Computed values

We ran hybrid DFT (HSE06) on a neutral cadmium vacancy in Ca₂CdSbBi [Cmc2₁] (30-atom simulation cell) and found that its calculated largest Eg near the Fermi energy is 0.446 eV and its calculated HOMO-LUMO gap is 0.000 eV. We ran hybrid DFT (HSE06) on indium aluminum antimonide (In₇AlSb₈) [Amm2] and found that its calculated largest Eg near the Fermi energy is 0.492 eV and its calculated HOMO-LUMO gap is 0.492 eV. When Sb₂STe₂ [R-3m] is calculated with HISS, the calculated largest Eg near the Fermi energy is 0.591 eV and the calculated HOMO-LUMO gap is 0.591 eV. We ran hybrid DFT (HSE06) on a neutral iron vacancy (site 3 of 3) in lithium niobium iron oxide (Li₄NbFe₃O₁₂) [P2] (40-atom simulation cell) (remark: not the ground state; doubtful) and found that its calculated largest Eg near the Fermi energy is 0.692 eV, its calculated HOMO-LUMO gap is 0.692 eV, its net spin magnetic moment per cell is 10 Bohr magnetons and its largest on-site spin moment is 2.704 Bohr magnetons. When phosphorus incorporated on the arsenic sublattice in barium copper arsenide (BaCuAs) [I4₁md] (sublattice concentration 1/10) is calculated with hybrid DFT (HSE06), the calculated largest Eg near the Fermi energy is 0.733 eV and the calculated HOMO-LUMO gap is 0.733 eV. When arsenic incorporated on the sulfur sublattice (next to 4 Cd and 2 Mg) in magnesium cadmium sulfide (MgCdS₂) [Pmmn] (sublattice concentration 1/16) is calculated with hybrid DFT (HSE06), the calculated largest Eg near the Fermi energy is 1.543 eV and the calculated HOMO-LUMO gap is 0.000 eV. When a neutral Se-on-Te antisite in Ca2SeTe [P4/mmm] (32-atom cell) is calculated with hybrid DFT (HSE06), the calculated largest Eg near the Fermi energy is 2.669 eV and the calculated HOMO-LUMO gap is 2.669 eV. When tin incorporated on the aluminum sublattice (site 2 of 2) in indium aluminum nitride (InAl₂N₃) [R3] (sublattice concentration 1/8) is calculated with hybrid DFT (HSE06), the calculated largest Eg near the Fermi energy is 2.072 eV and the calculated HOMO-LUMO gap is 0.000 eV. We ran hybrid DFT (HSE06) on a neutral lithium vacancy in potassium lithium antimonide (K₂LiSb) [Cmcm] (32-atom simulation cell) and found that its calculated largest Eg near the Fermi energy is 0.843 eV and its calculated HOMO-LUMO gap is 0.000 eV. When a neutral germanium antisite on the tellurium site (site 2 of 3) in Ge₄SeTe₃ [Cm] (32-atom simulation cell) is calculated with hybrid DFT (HSE06), the calculated largest Eg near the Fermi energy is 0.360 eV and the calculated HOMO-LUMO gap is 0.000 eV. When Na4CdAs2 [R-3m] is calculated with hybrid DFT (HSE06), the calculated largest Eg near the Fermi energy is 1.050 eV and the calculated HOMO-LUMO gap is 1.050 eV. We ran hybrid DFT (HSE06) on gallium incorporated on the boron sublattice in NaBH₄ [P4₂/nmc] (sublattice concentration 1/8) and found that its calculated largest Eg near the Fermi energy is 6.892 eV and its calculated HOMO-LUMO gap is 6.892 eV. When molybdenum incorporated on the tantalum sublattice in wolframite InTaO₄ (sublattice concentration 1/4) is calculated with r²SCAN+D3(BJ), the calculated largest Eg near the Fermi energy is 2.578 eV and the calculated HOMO-LUMO gap is 0.435 eV. When nitrogen incorporated on the oxygen sublattice (site 5 of 5) in cesium bismuth oxide (Cs₂Bi₂O₅) [P1] (20% N doping) is calculated with DFT (PBEsol) (remark: doubtful: the result may have an error that comes from the set-up or the analysis), the calculated largest Eg near the Fermi energy is 1.460 eV. When a neutral sulfur vacancy (site 3 of 6) in HfSn₄S₆Se₄ [P3m1] (45-atom simulation cell) is calculated with HSE06+D3(BJ), the calculated largest Eg near the Fermi energy is 1.052 eV and the calculated HOMO-LUMO gap is 1.052 eV. When a neutral W vacancy in MnWO4 [Cmcm] (36-atom cell) is calculated with HSEsol (remark: not the ground state; doubtful), the calculated largest Eg near the Fermi energy is 1.647 eV, the calculated HOMO-LUMO gap is 1.647 eV, the net spin magnetic moment per cell is 26 Bohr magnetons and the largest on-site spin moment is 4.384 Bohr magnetons. We ran hybrid DFT (HSE06) on cadmium incorporated on the copper sublattice in CuHg₂BSe₄ [I-4] (sublattice concentration 1/5) and found that its calculated largest Eg near the Fermi energy is 0.635 eV and its calculated HOMO-LUMO gap is 0.000 eV. We ran HISS on indium gallium antimonide (In₂Ga₅Sb₇) [R3m] and found that its calculated largest Eg near the Fermi energy is 0.518 eV and its calculated HOMO-LUMO gap is 0.518 eV. We ran HISS on a neutral cadmium vacancy (site 2 of 3) in magnesium cadmium zinc oxide (Mg₃Cd₄ZnO₈) [Pmm2] (32-atom simulation cell) and found that its calculated largest Eg near the Fermi energy is 1.834 eV, its net spin magnetic moment per cell is 2 Bohr magnetons and its largest on-site spin moment is 0.556 Bohr magnetons. We ran hybrid DFT (HSE06) on a neutral arsenic antisite on the phosphorus site (site 4 of 7) in Ga₈P₇As [P1] (32-atom simulation cell) and found that its calculated largest Eg near the Fermi energy is 2.146 eV and its calculated HOMO-LUMO gap is 2.146 eV. When boron incorporated on the gallium sublattice (site 2 of 2) in calcium gallium oxide (CaGa₄O₇) [C2/c] (sublattice concentration 1/16) is calculated with LC-ωPBE, the calculated largest Eg near the Fermi energy is 10.16 eV and the calculated HOMO-LUMO gap is 10.16 eV. When phosphorus incorporated on the selenium sublattice (6-fold site) in calcium zirconium selenide (Ca₆ZrSe₈) [I4/mmm] (sublattice concentration 1/16) is calculated with DFT (LDA), the calculated largest Eg near the Fermi energy is 1.363 eV and the calculated HOMO-LUMO gap is 0.000 eV. When calcium tin fluoride (Ca₃SnF₂) [Cmcm] is calculated with hybrid DFT (HSE06), the calculated largest Eg near the Fermi energy is 1.461 eV and the calculated HOMO-LUMO gap is 1.461 eV. When germanium incorporated on the aluminum sublattice (site 3 of 4) in scandium aluminum nitride (ScAlN₂) [Pm] (sublattice concentration 1/8) is calculated with MGGAC, the calculated largest Eg near the Fermi energy is 3.145 eV and the calculated HOMO-LUMO gap is 0.000 eV. When a neutral Cu vacancy (site 1 of 3) in Cu6TaVTe8 [P-4m2] (32-atom cell) is calculated with DFT (LDA), the calculated largest Eg near the Fermi energy is 0.614 eV and the calculated HOMO-LUMO gap is 0.000 eV. When Ti substituting for Ga (site 1 of 2) in InGa2Sb3 [Cc] (1 in 12) is calculated with B3LYP, the calculated largest Eg near the Fermi energy is 0.544 eV, the calculated HOMO-LUMO gap is 0.544 eV, the net spin magnetic moment per cell is 1 Bohr magnetons and the largest on-site spin moment is 0.975 Bohr magnetons. When B₅N₄P [I-4m2] is calculated with hybrid DFT (HSE06), the calculated largest Eg near the Fermi energy is 1.396 eV and the calculated HOMO-LUMO gap is 1.396 eV. When cobalt incorporated on the magnesium sublattice (site 1 of 2) in magnesium vanadium oxide (Mg₃V₂O₈) [Cmce] (sublattice concentration 1/6) is calculated with hybrid DFT (HSE06), the calculated largest Eg near the Fermi energy is 3.994 eV, the calculated HOMO-LUMO gap is 3.994 eV, the net spin magnetic moment per cell is 3 Bohr magnetons and the largest on-site spin moment is 2.680 Bohr magnetons. In experiments on undoped Mg3V2O8 (Cmce), the optical gap is 3.85 eV (fundamental absorption boundary, optical absorption). We ran DFT (r2SCAN) on a neutral germanium vacancy (site 1 of 3) in SnGe₅Te₆ [Pm] (24-atom simulation cell) and found that its calculated largest Eg near the Fermi energy is 0.585 eV and its calculated HOMO-LUMO gap is 0.000 eV. We ran HSE06+D3(BJ) on a neutral lanthanum self-interstitial in LaSAt [R-3m] (24-atom simulation cell) and found that its calculated largest Eg near the Fermi energy is 2.528 eV and its calculated HOMO-LUMO gap is 0.000 eV. We ran r²SCAN+rVV10 on Th₂NBiO [I-4m2] and found that its calculated largest Eg near the Fermi energy is 0.641 eV and its calculated HOMO-LUMO gap is 0.641 eV. We ran DFT (PBEsol) on CuSi₂P₃ [Cc] and found that its calculated largest Eg near the Fermi energy is 0.271 eV and its calculated HOMO-LUMO gap is 0.271 eV.